Calculations on hexagonal Li2PdSi3 [P6_3/mmc, #194] with r2SCAN meta-GGA yield an enthalpy of formation of -0.39 eV/atom.
Calculations on monoclinic ordered K1.5Na1.5As [P2_1/m, #11] with r2SCAN+rVV10 yield an enthalpy of formation of -0.51 eV/atom.
Calculations on rhombohedral KZrO2 [R-3m, #166] with r2SCAN meta-GGA yield an enthalpy of formation of -2.62 eV/atom.
Calculations on NaRhIn2 [Cmcm] with r2SCAN meta-GGA yield an enthalpy of formation of -0.31 eV/atom.
Calculations on KAuF4 [I4/mcm] with r2SCAN meta-GGA yield an enthalpy of formation of -1.97 eV/atom.
With r2SCAN+rVV10, we obtain for rhombohedral CH3NH3F [R3m, #160] an enthalpy of formation of -0.64 eV/atom.
Calculations on trigonal Sr3Y2Cu4Si3 [P-3m1, #164] with r2SCAN meta-GGA yield an enthalpy of formation of -0.44 eV/atom.
Calculations on orthorhombic cesium tin chloride [Cmc2_1, #36] with r2SCAN+rVV10 yield an enthalpy of formation of -1.69 eV/atom.
Calculations on triclinic CuSi2P2 [P1, #1] with r2SCAN meta-GGA yield an enthalpy of formation of -0.15 eV/atom.
With r2SCAN+rVV10, we obtain for BaSn2S5 [Pccn] an enthalpy of formation of -1.05 eV/atom.
Calculations on orthorhombic TiGeSi [Cmcm, #63] with r2SCAN meta-GGA yield an enthalpy of formation of -0.45 eV/atom.
Calculations on NaCl-type scandium bismuthide with r2SCAN+rVV10 yield an enthalpy of formation of -0.86 eV/atom.
With r2SCAN+rVV10, we obtain for hexagonal NaPtSb [P6_3mc, #186] an enthalpy of formation of -0.47 eV/atom.
With r2SCAN+rVV10, we obtain for Th3P4-type Nd3Te4 an enthalpy of formation of -1.70 eV/atom.
Calculations on monoclinic vanadium antimonate [C2, #5] with r2SCAN meta-GGA yield an enthalpy of formation of -2.04 eV/atom.
Calculations on tetragonal LuYSb2 [P4/mmm, #123] with r2SCAN+rVV10 yield an enthalpy of formation of -1.30 eV/atom.